DFT results

At the PET-MAD-S 1.6 (machine-learned potential) level, Sn4AgPt2 in R-3m, no. 166 shows a lowest optical phonon at the zone centre (negative if imaginary) of 46.33 cm⁻¹.

At the MACE-MPA-0 (machine-learned potential) level, LaCsS2 in P6_3/mmc, no. 194 shows a lowest optical phonon at the zone centre (negative if imaginary) of 34.52 cm⁻¹.